[r2SCAN] LiMnPtSi in F-43m: total magnetic moment per atom = 1.00 μ_B/atom
[r2SCAN+rVV10] Pb4SbS5 in R-3m: total magnetic moment per atom = 0.00 μ_B/atom
[r2SCAN] Na5TlS4 in I-42d: total magnetic moment per atom = 0.00 μ_B/atom
[r2SCAN+rVV10] RbBi2F7 in P-3m1: total magnetic moment per atom = 0.00 μ_B/atom
[r2SCAN+U] MnPO4 in I-4: total magnetic moment per atom = 0.00 μ_B/atom
[r2SCAN+U] CsCoMn2O6 in C2/m: total magnetic moment per atom = 0.60 μ_B/atom
[r2SCAN] Y3Fe2S8 in R-3m (remark: the magnetic order is undecided): total magnetic moment per atom = 0.69 μ_B/atom
[PBE] ZrH3 in Fm-3m: total magnetic moment per atom = 0.00 μ_B/atom
[r2SCAN+U] Cs2FeScO4 in Pc: total magnetic moment per atom = 0.00 μ_B/atom
[r2SCAN] CsPtF6 in R-3m: total magnetic moment per atom = 0.00 μ_B/atom
[r2SCAN] LuVGe in I4/mmm: total magnetic moment per atom = 0.00 μ_B/atom
[r2SCAN] Ni2AlSi3 in P-4m2: total magnetic moment per atom = 0.00 μ_B/atom